DFT results

HfNiGe (101) surface (space group Pnma), terminated by Ge over Hf by r2SCAN -> work function φ 3.9 eV
SrCa2O3 (10-11) surface (space group P-3m1), terminated by a half-occupied layer of Sr over O by r2SCAN -> Sr surface-atom displacement along the outward normal, referenced to the slab center 0.23 Å
Co2B (space group I4/mcm), dilute O solute on B's site by r2SCAN -> enthalpy of solution at saturation 5.13 eV, volume change of the host lattice 3.5 Å³ per solute atom, magnetic moment of the solute atom 0.2 μB
zinc monoarsenide (100) surface (space group Pbca), terminated by As over Zn, from the bulk band edges by r2SCAN -> ionisation energy 5.0 eV
Au3SnSb2 (101) surface (space group I4/mmm), terminated by a half-occupied layer of Sn over Au by r2SCAN -> work function φ 4.5 eV
C49-titanium disilicide, isolated Ge impurity by r2SCAN (remark: it replaces Si; with a chemical potential of -0.05 eV for the replaced atom) -> heat of solution ΔH_sol from the pure element 0.27 eV
YMn8Fe4 (100) surface (space group Cm), terminated by Mn over Mn and 4 Fe by r2SCAN -> work function φ 4.1 eV
ScWN3 (space group P21/m), (001) surface, ending in N over W by r2SCAN -> surface energy γ 0.5 J/m²
SrHf0.125Zr0.875O3 (space group I4/mcm), random solid solution by r2SCAN (remark: The cell didn't keep the structure that is given, since the atoms of one kind of site moved 0.37 Å together, so its values are those of a distorted form) -> mixing enthalpy -4.8 meV atom⁻¹, interaction parameter Ω -0.220 eV per shared site, mass per unit volume 5.68 g cm⁻³, volume expansion relative to Vegard's rule 0.0 %
Ba2TeSe2 (space group I4/mmm), I(Se), in the growth that favours it most by r²SCAN+rVV10 with HSE06 band edges -> defect formation energy at mid-gap 1.21 eV
2H-WS2 (space group P63/mmc), vacancy of S next to a vacancy of W by HSE06 (remark: a lower state of v_S–v_W(-1) may be missing) -> complex binding energy (positive means attraction) for Fermi level in the middle of the gap 2.06 eV
AgTa2F12 (101) surface (space group P-1), terminated by 2 F over F, from the bulk band edges by r²SCAN+rVV10 -> CBM depth below vacuum 8.1 eV
MgCd3Se4 (space group P-43m), V(Cd), in the growth that favours it most by r²SCAN+rVV10 with HSE06 band edges -> charge-state -2 formation energy (EF at the VB maximum) 4.17 eV
Sc2Te (space group Pnma), (101) surface, ending in Te over Sc and Te by r2SCAN -> work function φ 3.2 eV
CaB2C2 (space group I4/mcm), vanadium-on-calcium substitution, in the growth that favours it most by r²SCAN with HSE06 band edges -> charge-state +3 formation energy (EF at the VB maximum) 3.55 eV, charge-state +2 formation energy (EF at the VB maximum) 2.65 eV, charge-state +1 formation energy (EF at the VB maximum) 2.65 eV, charge-state 0 formation energy (EF at the VB maximum) 3.10 eV
La3YO6 (space group R-3), neutral V(Y), site 3a at 0 0 0, Y-rich by r2SCAN -> unrelaxed defect formation energy 15.18 eV, change in total magnetization 1 μB